Calculated properties

With r²SCAN+D3(BJ), we obtain for a nanosheet of BSe (R3̄m, #166) (2L) a share of 589 nm light that the free film absorbs of 0.000 % and a share of 193 nm light that the free film absorbs of 40.37 %.